Calculated properties

[ωB97X-D3(BJ)] gaseous Zr(O)H2⁺, doublet, rearranged, cation of: dihydridooxozirconium: Hirshfeld spin population on each H atom = 0.00